DFT results

We ran optB86b-vdW on the (110) surface of thortveitite-type In2Ge2O7 (C2/m) (5.3 Å film) and found that its electron affinity (EA) is 6.1 eV.
We ran PBE on the (10-10) facet of ordered Cs0.5Rb0.5Cl (P-3m1) (16.0 Å film) and found that its electron affinity (EA) is 1.7 eV.
When a sheet of ScGe2SbSe5 (P3m1) (1 layer) is calculated with r2SCAN (remark: doubtful), the electron affinity (EA) is 4.1 eV.
When a two-dimensional crystal of niobium oxydiiodide (C2) (1 layer) is calculated with LDA (remark: doubtful), the electron affinity (EA) is 4.6 eV.
Experimentally, PbTe (Fm-3m) has an electron affinity of 4.6 eV. When the (001) facet of altaite (lead monotelluride) (9.7 Å film) is calculated with WC, the electron affinity (EA) is 3.8 eV.
We ran PBEsol on the (11-20) facet of ordered GaP0.5As0.5 (P3m1) (5.9 Å film) and found that its electron affinity (EA) is 4.6 eV.
When a two-dimensional crystal of Sn3HfS8 is calculated with LDA, the electron affinity (EA) is 6.1 eV.
Measurements on CuGaSe2 (I-42d) find an electron affinity of 4 eV. When the (110) facet of chalcopyrite CGSe (8.1 Å film) is calculated with PBE, the electron affinity (EA) is 4.1 eV.